Computed values

## orthorhombic CaAg2TeSe4 (Imma), neutral point defect V_{Ag} (site 1 of 2), 32 atoms per supercell, pure elements as reference
BEEF-vdW results
remark: doubtful: it includes the strain energy of another functional's geometry
formation energy: 0.51 eV

## (010) orthorhombic ZrPd2Si2 surface (Cmc21), 16.8 Å thick film
r²SCAN+D3(BJ)-ATM+SOC results
remark: doubtful: it includes the strain energy of another functional's geometry
surface energy: 2.18 J/m2

## trigonal BaTiAs2O8 (P-3), point defect N_{O} (4-fold site), 1 in every 24 substituted
HSE06 results
remark: doubtful: it includes the strain energy of another functional's geometry
substitution energy E_sub: 5.21 eV

## CdGa2HfO6 (P-3m1)
HISS results
calculated band-gap energy: 3.62 eV

## ordered inverse spinel dizinc titanate, vanadium dopant on a titanium site, 1 in every 4 substituted
r²SCAN results
lattice parameter a: 5.993 Å
lattice constant c: 8.354 Å
average nearest-neighbor distance at the 6-coordinate dopant site: 1.946 Å
ΔV/V (per-atom volumes): -0.537 %

## trigonal Fe3Co2Ni (P3m1)
PBEsol results
remark: not the ground state; doubtful
elastic stiffness coefficient c11: 355.6 GPa
elastic stiffness coefficient c12: 96.05 GPa
elastic stiffness coefficient c13: 54.30 GPa
Poisson's ratio νH in the Hill approximation: 0.224
speed of sound (longitudinal, polycrystalline): 5.891 km s⁻¹

## davemaoite (monocalcium silicate) (Pm-3m), point defect Pd_{Ca}, 12.5% Pd doping
r²SCAN results
remark: doubtful: the cells may differ in a second way, such as a distortion that only some of them made, so their differences needn't come from the stated change
lattice parameter a: 3.575 Å
average nearest-neighbor distance at the 12-coordinate dopant site: 2.544 Å
ΔV/V (per-atom volumes): 0.003 %

## tetragonal RuIn2 (P4/mmm), neutral point defect Ru_{In}, 24-site supercell, μ_In at the In-rich limit
r²SCAN+D3(BJ) results
formation energy: 2.71 eV

## (010) orthorhombic FeCo6Ga5 surface (Cmmm), 6.0 Å thick film
PBEsol results
E_vac − EF: 4.88 eV

## (110) tetragonal Hf5MnFe4 surface (P4/mmm), 6.6 Å thick film
MACE-MPA-0 (machine-learned potential) results
surface energy: 2.02 J/m2

## MgCd4Te5 (R3m), (11-20) surface, 9.2 Å film
HISS results
calculated Eg (direct): 2.686 eV

## Hf4ZrS8Te2 (P3m1), neutral S vacancy (site 4 of 8), 45-atom cell
r²SCAN+D3(BJ) results
mean outward displacement of first-shell atoms from the defect site: 0.357 Å
greatest distance moved by any host atom: 0.377 Å

## LaAg9Zn3 (P-1)
r²SCAN+SOC results
N(E) within ~0.4 eV of EF: 0.381 states/eV per atom

## FeRh2Al8, (001) film, film thickness ~11 Å, plane indexed on the ordered lattice
SCAN+rVV10 results
remark: not the ground state
magnetic moment: 0.09 Bohr magnetons per atom

## Mg2Pt (I4/mcm), (101) surface, 14.7 Å film
r²SCAN+SOC results
remark: doubtful
N(E) within ~0.2 eV of EF: 0.337 states/eV per atom

## monoclinic In6GaP5As2 (Cm), point defect Sb_{As} (site 1 of 2), 1 in every 6 substituted
LDA results
calculated HOMO-LUMO energy gap ΔEHL: 0.000 eV

## (110) orthorhombic Ti3ZnAl surface (Cmcm), 7.6 Å thick film
LDA (VWN) results
calculated band-gap energy: 0.00 eV

## Mn2PtNi6 (C2/m)
PBEsol results
volume: 11.3 Å^3/atom

## (100) tetragonal Mg3ZnO4 surface (P4/nmm), 4.5 Å thick film
PBEsol+D3(BJ) results
electron affinity: 3.41 eV

## cubic elemental selenium (Se) (Pm-3m), (111) facet, 6.4 Å thick film
WC results
N(E) within ~0.2 eV of EF: 0.714 states/eV per atom

## tetragonal W2RuNi (P4/mmm), point defect Ir_{Ru}, 1 in every 8 substituted
r²SCAN results
substitution energy E_sub: -0.57 eV

## monoclinic PtTaNbS4Se2 (Cm)
optB86b-vdW results
remark: doubtful: it includes the strain energy of another functional's geometry
formation energy from the elements: -0.91 eV/atom

## gamma-Nb4N3, point defect C_{N} (site 2 of 2), 1 in every 15 substituted
r²SCAN results
N(E) within ~0.4 eV of EF: 0.394 states/eV per atom

## Hf2S3Te, neutral point defect V_{S} (site 1 of 3) in a sheet, 36 atoms per supercell, pure elements as reference
r²SCAN+SOC results
remark: doubtful: it includes the strain energy of another functional's geometry
formation energy: 4.16 eV